Y2O2Te (I4/mmm), neutral Te vacancy, 25-atom cell, from the pure elements; r²SCAN; E_form 3.91 eV
(11-20) rhombohedral Ni-Cu compound Ni3Cu surface (R-3m), 3.7 Å slab; MEAM (force field); surface energy σ 1.79 J m⁻²
rhombohedral TaBiBa2O6, Lu incorporated on the Ta sublattice, site fraction 1/4; PBEsol (remark: doubtful); net μ_spin per cell 0.166 μB; maximum local spin moment 0.015 μB
Zr2PdNi3In2 (P-4m2), Y substituting for Zr, 1 in 8; r²SCAN; DOS within ~0.4 eV of EF 0.659 states/eV per atom
orthorhombic titanium vanadium carbide (TiV2C2) (Immm), (010) slab, 8.0 Å slab; LDA; DOS within ~0.2 eV of EF 0.586 states/eV per atom
La4Rh3 (I-43d), neutral Rh interstitial, 28-atom cell, Rh-rich; vdW-DF3-opt2 (remark: doubtful: it includes the strain energy of another functional's geometry); E_form 0.18 eV
Mn4Co5Ga (P4/mmm), Sn substituting for Ga, 1 in 4; PBEsol; DOS within ~0.4 eV of EF 0.776 states/eV per atom; DOS spin polarization near EF 71.01 %; net μ_spin per cell 65.48 μB; maximum local spin moment 2.763 μB
Rb2CaZn2Se4 (C2/m); PBEsol+D3(BJ); electron effective mass 0.20 m_0
SnGeSi (P-3m1), neutral Si-on-Sn antisite, 24-atom cell; HSEsol; DOS within ~0.4 eV of EF 0.132 states/eV per atom
Pd-Zn-In compound Pd8ZnIn2, (110)-cut slab, thickness ≈ 12 Å, indices referred to the ordered cell, Hg substituted for the outermost In; r²SCAN; DOS within ~0.2 eV of EF 0.400 states/eV per atom
monoclinic Ti-Pd-Co-Cu compound Ti8Pd2CoCu (C2/m); r²SCAN; formation enthalpy -0.29 eV per atom
orthorhombic bismuth tantalate (BiTaO4) (Pnc2), neutral Ta vacancy, 24 atoms per supercell; r²SCAN; average outward displacement of the defect's nearest neighbors 0.364 Å; largest atomic shift in the host crystal 0.514 Å
orthorhombic Mg-La compound MgLa2 (Cmcm); r²SCAN; a-axis length 3.947 Å; unit cell dimension b 17.92 Å; lattice constant c 5.752 Å; D_calc 4.932 g/cc; ⟨dNN⟩ 3.431 Å; shortest interatomic contact 3.419 Å
LaPdAl11 (P-1), neutral O interstitial, 26-atom cell; LDA; DOS within ~0.4 eV of EF 0.390 states/eV per atom
hexagonal barium platinum telluride (BaPtTe) (P63/mmc), neutral Pt vacancy, 24 atoms per supercell; HSE06; computed energy of the lowest unoccupied state relative to the highest occupied state 0.060 eV
LaBr2, Cl substituting for Br in a sheet, 1 in 24; PBEsol; substitution energy E_sub -0.29 eV